Calculations on AlHTe in P1, #1 with hybrid DFT (HSE06) yield a theoretical smallest valence-to-conduction band separation at the same k-point of 3.09 eV, a theoretical electronic band gap Eg with SOC included of 2.17 eV and a theoretical lowest direct energy gap with spin–orbit effects of 3.06 eV.